When the reaction MoCl5 → MoCl4* + Cl* at a full inhibitor layer of benzotriazole (bound by benzotriazole → C6H5N3*; 2.0 per nm²) on clean W(110) surface (supercell area of 1.48 nm²) is calculated with r2SCAN+rVV10 (remark: an unconfirmed saddle; the inhibitors move aside, over an unknown barrier), the reacting Mo···Cl separation at the transition state is 3.02 Å, the reacting Mo···W separation at the transition state is 3.02 Å and the reacting Cl···W separation at the transition state is 3.29 Å.
We ran r2SCAN+rVV10 on the reaction MoO2Cl2 → MoO2Cl* + Cl* at a full inhibitor layer of diethyl sulfide (bound by Et2S → C2H5S* + C2H5*; 2.2 per nm²) on bare TiN(100) (1.78 nm² cell) (remark: its electronic state is in doubt) and found that its reacting Mo···Cl separation at the transition state is 2.99 Å and its reacting Cl···Ti separation at the transition state is 2.49 Å.
We ran r2SCAN+rVV10 on the reaction MoOCl4 → MoOCl3* + Cl* at a full inhibitor layer of aniline (bound by aniline → C6H6N* + ½ H2; 2.6 per nm²), less one molecule per cell, on clean Mo(110) surface (supercell area of 1.54 nm²) and found that its shorter of the two reacting Mo-Cl distances at the TS is 2.77 Å, its max of the two reacting Mo-Cl distances at the TS is 2.88 Å and its reacting Mo–Mo distance in the transition state is 2.70 Å.
We ran r2SCAN+rVV10 on the reaction MoCl5 → MoCl4* + Cl* at a full inhibitor layer of bis(dimethylamino)dimethylsilane (bound by SiMe2(NMe2)2 → SiC6H17N2* + ½ H2; 0.7 per nm²) on clean Co(0001) surface (supercell area of 1.47 nm²) (remark: other bonds change too) and found that its reacting Mo···Cl separation at the transition state is 2.97 Å and its reacting Cl···Co separation at the transition state is 2.35 Å.